Simulation summary

TiPtCuIn (space group F-43m), on the lattice of TiNiCuIn
functional: PBEsol+DMFT
calculated band gap Eg: 0.0 eV

B5P2As2Sb (space group Imm2, No. 44)
functional: DFT-HSE06
calculated band gap Eg: 1.2 eV

Nb2WMo (space group F-43m, No. 216)
functional: DFT-HSE06
calculated band gap Eg: 0.0 eV

NbPdGa (space group I4mm)
functional: DFT-HSE06
calculated band gap Eg: 0.0 eV